crystal  space group  case  theory  remark  energy of the lowest plasmon for the best-conducting or the mean polarisation [eV]
Sc₄Ca₃O₈  R3̄m  -  r2SCAN, for the best-conducting or the mean polarisation  -  2.04
Ti₂AlO₄  Fd3̄m  wavelength: 633, thickness: 10  PBEsol, for the best-conducting or the mean polarisation  -  2.65
CuPd₂Sr₃  P3̄m1  -  r2SCAN, for the best-conducting or the mean polarisation  above a zero of ε1 at 0.99 eV that is too damped to count  9.75
Ho3Sc2Al4  P63/mcm  -  r2SCAN, for the best-conducting or the mean polarisation  above a zero of ε1 at 2.37 eV that is too damped to count  14.08
Na2SnBi  P4/mmm  -  r2SCAN+rVV10, for the best-conducting or the mean polarisation  -  3.58
Sn₄NiPr₂  Pnma  -  r2SCAN, for the best-conducting or the mean polarisation  above a zero of ε1 at 1.09 eV that is too damped to count  13.69
Pt2Ga3Ge  Pnma  -  r2SCAN, for the best-conducting or the mean polarisation  above a zero of ε1 at 5.60 eV that is too damped to count  15.64
TiAlN₂  P4/nmm  -  r2SCAN+rVV10, for the best-conducting or the mean polarisation  -  2.26